First-principles data

Q: What does vdW-DF2 give for TiV3Ru8Ni4 (I4/mmm) (remark: doubtful: it includes the strain energy of another functional's geometry)?
A: The energy of mixing from VRu2Ni and TiRu2Ni in the P4/mmm structure is -1.169 meV/atom.